{"compound": "Ti(C2H5)Br3* → Ti(C2H4)Br3* + H* on the Al-terminated Al3Ti(110) surface", "method": "RPBE//rev-vdW-DF2", "ETS − EIS, with the adsorbed reactant as initial state [eV]": 1.63}
{"compound": "SiH3F(ads) → SiH3(ads) + F(ads) on the W(110) surface", "method": "RPBE//rev-vdW-DF2", "remark": "it probably has a faster way to split", "ETS − EIS, with the adsorbed reactant as initial state [eV]": 0.71, "apparent activation energy relative to the gas-phase reactant [eV]": -1.41}